DFT results

With harmonic transition-state theory on optB88-vdW//rev-vdW-DF2, we obtain for SiH4(ads) → SiH3(ads) + H(ads) on Ru(0001) at a F precoverage of 11.8 nm⁻² (1.02 nm² cell) (remark: the same calculation in rev-vdW-DF2 missed its lab check on clean surfaces' barriers; the barrier may be too high, as the path starts above the reactants' lowest state; the layer rearranges into a higher form than its reference, and a lower one may exist; a lower path, on which other bonds change too, may exist; the barrier may be too low, as DFT didn't follow the whole path) a log10 k_fwd (s⁻¹) at 200 °C of 4.3, a log10 k_fwd (s⁻¹) at 300 °C of 6.0 and a log10 k_fwd (s⁻¹) at 400 °C of 7.1. Calculations on metal–ligand bond scission on Ir(111) (Ir(cyclo[C(CHCH3)CHCHCHCH])(cod)* → Ir(cod)* + cyclo[C(CHCH3)CHCHCHCH]*) (cod: 1,5-cyclooctadiene) with harmonic transition-state theory on rev-vdW-DF2 (remark: this method missed its lab check on barriers; an adsorbate's ring lies on the surface, and has nearly left its metal) yield a log10 k_fwd (s⁻¹) at 200 °C of 9.9, a log10 k_fwd (s⁻¹) at 300 °C of 10.6 and a log10 k_fwd (s⁻¹) at 400 °C of 11.0. With harmonic transition-state theory on optB88-vdW//rev-vdW-DF2, we obtain for the reaction MoH2Cp2* → MoH2(cyclo[CCHCHCHCH])(Cp)* + H* on Mo(110) precovered with 6.8 O per nm² (1.75 nm² cell) (remark: the same calculation in rev-vdW-DF2 missed its lab check on clean surfaces' barriers; an adsorbate's ring lies on the surface, and has nearly left its metal; may be too fast, as any rise to the separated fragments isn't counted) a log10 k_fwd (s⁻¹) at 200 °C of 0.4, a log10 k_fwd (s⁻¹) at 300 °C of 2.6 and a log10 k_fwd (s⁻¹) at 400 °C of 4.2. Calculations on the reaction Rh(acac)(cod)* → Rh(acac)* + cod* on Rh(211) precovered with 7.9 O per nm² (1.78 nm² cell, acac: acetylacetonate, cod: 1,5-cyclooctadiene) with harmonic transition-state theory on optB88-vdW//rev-vdW-DF2 (remark: the same calculation in rev-vdW-DF2 missed its lab check on clean surfaces' barriers; the surface itself rearranges; DFT didn't follow the whole path; may be too fast, as any rise to the separated fragments isn't counted) yield a log10 k_fwd (s⁻¹) at 200 °C of 0.6, a log10 k_fwd (s⁻¹) at 300 °C of 3.0 and a log10 k_fwd (s⁻¹) at 400 °C of 4.6.